DFT results

Crystal, System, Functional, Remark, HOMO level of the slab's upper half relative to vacuum [eV], "Lowest empty level of the top half of the slab, measured from vacuum [eV]"
initially clean rutile SnO2(110) with 4.7 O atoms per nm² each replaced by 2 F atoms, 1.29 nm² cell, HSE06//r2SCAN+rVV10, sensitive to the slab's thickness, -10.82, -7.07